DFT results

Compound; Space group; Case; Functional; Result
SbBN2; Pmmn; at 1.5 GPa; rev-vdW-DF2; "longest B–neighbour distance in the first coordination sphere 1.521 angstrom; volume change -1.997 %"
B6N5P; Cm; -0.8% biaxial strain parallel to (001); rev-vdW-DF2; "longest B–neighbour distance in the first coordination sphere 1.467 angstrom; lattice strain perpendicular to the (001) planes 1.235 %"
lanthanum borate; Pnma; -; GGA-PBEsol; longest B–neighbour distance in the first coordination sphere 1.378 angstrom
FeNiB2; Amm2; -2.4% axial strain in the [010] direction; DFT-LDA; "longest B–neighbour distance in the first coordination sphere 2.099 angstrom; average lateral strain 0.835 %"
ordered Hf0.5Ti0.5B; Pmc21; -; GGA-PBEsol; longest B–neighbour distance in the first coordination sphere 1.835 angstrom
Re3B; Cmcm; -; GGA-PBEsol; longest B–neighbour distance in the first coordination sphere 2.236 angstrom
AlB2P3; Cmcm; -; rev-vdW-DF2; longest B–neighbour distance in the first coordination sphere 1.914 angstrom
boron phosphate; I222; -1.5% axial strain in the [100] direction; PBE+D3(BJ); "longest B–neighbour distance in the first coordination sphere 1.501 angstrom; average lateral strain 0.248 %"
AlB3N4; Imm2; 2 GPa; PBE+D3(BJ); "longest B–neighbour distance in the first coordination sphere 1.569 angstrom; volume change -5.193 %"
beta-FeB; Pnma; +1.5% uniaxial strain along [010]; GGA-PBE; "longest B–neighbour distance in the first coordination sphere 1.807 angstrom; average lateral strain -0.566 %"
CrB-type tungsten monoboride; -; -; r²SCAN; longest B–neighbour distance in the first coordination sphere 1.866 angstrom
Ir2B3; C2/m; -1.5% uniaxial strain along [001]; r²SCAN; "longest B–neighbour distance in the first coordination sphere 2.281 angstrom; average lateral strain 0.551 %"
ScBN2; Cm; +2% biaxial strain parallel to (001); GGA-PBE; "longest B–neighbour distance in the first coordination sphere 1.706 angstrom; lattice strain perpendicular to the (001) planes -1.686 %"
AlBN2; Pmm2; 3 GPa; r²SCAN+D3(BJ); "longest B–neighbour distance in the first coordination sphere 1.543 angstrom; volume change -7.225 %"
RuB4; Pnnm; +2.4% uniaxial strain along [100]; GGA-PBE; "longest B–neighbour distance in the first coordination sphere 2.229 angstrom; average lateral strain -0.831 %"
Sc3YB2N6; Cm; -1% biaxial strain parallel to (100); GGA-PBEsol; "longest B–neighbour distance in the first coordination sphere 1.355 angstrom; lattice strain perpendicular to the (100) planes 0.684 %"